Calculated properties

| crystal | space group | case | theory | remark | result |
|---|---|---|---|---|---|
| HfZrO4 | P21 | substitutional Rh on the Hf site, chemically ordered alloy | DD-RSH-CAM | - | distance from the Rh atom to its nearest neighbour, O (charge -3) 2.00 Å; displacement of the Rh atom from the lattice site (charge -3) 0.97 Å; distance from the Rh atom to its nearest neighbour, O (charge -5) 2.02 Å; displacement of the Rh atom from the lattice site (charge -5) 1.28 Å |
| indium zinc oxide (amorphous, 1 In per 5 Zn) | - | Zn atom (bonded to 4 O; 2.64 Å from the defect) at an O vacancy holding one H (charge -1; as H on metal; the missing O was bonded to 4 Zn; nearest metals Zn at 1.7 Å, Zn at 1.8 Å, Zn at 1.9 Å, Zn at 2.1 Å and Zn at 3.2 Å) | DFT (r2SCAN) | not checked against measurements; a learned potential made the glass; it may ionize in a larger cell; metals trap two of the electrons, and in HSE06 such forms are almost never as stable as charge +1; without the cell's charged background, about 0.2 eV higher per unit of positive charge; with the core hole its sign may differ | initial-state Zn 1s binding-energy shift (relative to its element's mean in the defect-free film) 0.07 eV; initial-state Zn 1s binding-energy shift (relative to the same atom without the defect) 0.03 eV |